With r2SCAN, we obtain for a free-standing 2D crystal of ordered PbTe0.75Se0.25 (remark: doubtful: it includes the strain energy of another functional's geometry) an alloy formation energy referenced to the corresponding PbSe and PbTe sheets of 14.20 meV per atom.
Calculations on ordered Mg0.5Zn0.5Te (P3m1) with vdW-DF (remark: doubtful: it includes the strain energy of another functional's geometry) yield a ΔEf of -0.6 eV/atom.
Calculations on the (010) surface of CoNiGeSi (Pmc21) (11.6 Å film) with PBEsol yield an electronic density of states near the Fermi level (within about 0.2 eV) of 0.364 states/eV per atom.
Calculations on Na substituting for K in KLiTe (P4/nmm) (1 in 8) with PBEsol yield a length of lattice vector a of 4.737 Å, a lattice parameter c of 7.641 Å, an average distance from the dopant site to its 9 nearest neighbors of 3.422 Å and a change in average atomic volume of -1.628 %.
With LDA, we obtain for the (11-20) surface of Ga4AlP5 (R3m) (3.8 Å film) an electron affinity (EA) of 4.0 eV.
With PBE+D3(BJ), we obtain for a free-standing 2D crystal of ordered Cd0.5Zn0.5Cl2 (C2/m) (3 layers thick) an average nearest-neighbor distance of 2.508 Å, a thickness excluding van der Waals radii of 14.58 Å and an average spacing between neighboring layers of 5.854 Å.
With PET-OMat-S (machine-learned potential), we obtain for Li-site Pb (Pb_Li) (site 1 of 2) in ordered LiTa0.5Nb0.5O3 (R3) (site fraction 1/8) a substitution energy of 3.7 eV.
As measured, Al2O3 (phase not stated) has a mean surface energy of 0.905 J/m² (face). Calculations on theta-Al2O3(110) (C2/m) (8.5 Å thin film) with LDA (remark: doubtful: it includes the strain energy of another functional's geometry) yield a surface energy σ of 2.2 J/m2.
With PBEsol, we obtain for Ti5NbN6(100) (C2/m) (12.7 Å thin film) an average nearest-neighbor distance of 2.065 Å, a slab thickness between the outermost nuclei of 10.79 Å and a shortest interatomic distance of 1.980 Å.
With HSE06, we obtain for a free-standing 2D crystal of ordered Cd0.5Mg0.25Zn0.25Cl2 an electron affinity (EA) of 3.3 eV.
With PBE, we obtain for thortveitite (Sc2Si2O7) (C2/m) a calculated energy band gap of 4.4 eV.
With PET-OMAD-S+D3(BJ) (machine-learned potential), we obtain for ordered Hf0.5Ti0.5O2(001) (P2/c) (5.1 Å thin film) a surface energy σ of 1.9 J/m2.
With PBEsol, we obtain for LaNi2P2(100) (I4/mmm) (5.9 Å thin film) (remark: doubtful: this method may have relaxed the cell to another structure than the given one) a vacuum work function of 3.7 eV.
Calculations on ordered In0.5Al0.5P0.5As0.5(11-20) (R3m) (4.1 Å thin film) with revPBE yield a VBM depth below vacuum of 5.5 eV.
With PBE, we obtain for vanadium-site Ta (Ta_V) in Cu3Au-type VPt3 (site fraction 1/8) an electronic density of states near the Fermi level (within about 0.4 eV) of 0.997 states/eV per atom, a spin polarization P close to the Fermi level of 69.70 %, a total spin magnetic moment of the cell of 9.841 Bohr magnetons and a maximum local spin moment of 1.576 Bohr magnetons.
With PET-OMat-S (machine-learned potential), we obtain for Pb2STe (R-3m) a mean atomic volume of 31 Å³ per atom.
With PBEsol, we obtain for V2Al5(100) (P4/mbm) (9.0 Å thin film) a surface energy σ of 2.1 J/m2.
Calculations on a slab model of the (001) surface of CeTe (thickness ≈ 12 Å) with PBEsol yield a total magnetic moment per atom of 0.5 μ_B/atom.
With MACE-MPA-0 (machine-learned potential), we obtain for In-site Ti (Ti_In) in ordered Sc0.5In0.5N (R-3m) (+1.6% biaxial strain in the (0001) plane (cubic {111}), 1 in 7 substituted) a substitution energy of -3.4 eV.
Calculations on AgCu(11-20) (P3m1) (8.2 Å thin film) with PBEsol yield a surface energy σ of 1.2 J/m2.
With r2SCAN, we obtain for Ti-site Nb (Nb_Ti) (site 5 of 6) in Ti3N2O3 (Cm) (16.7% Nb substitution) (remark: doubtful: the moment doesn't fit the electron count, so bands are partly filled on this k-mesh) a total spin magnetic moment of the cell of 0.520 Bohr magnetons and a maximum local spin moment of 0.127 Bohr magnetons.
With PBE, we obtain for hexagonal close-packed Al an electronic density of states near the Fermi level (within about 0.4 eV) of 0.425 states/eV per atom and an ω_max(Γ) of the simulation cell of 302.6 1/cm.
With r2SCAN+rVV10, we obtain for a sheet of GeSb2SeTe3 (R3m) (1 layer) (remark: doubtful) a VBM depth below vacuum of 5.4 eV.
Calculations on N-site C (C_N) in AlN (site fraction 1/18) with PBEsol yield a maximum local spin moment of 0.326 Bohr magnetons.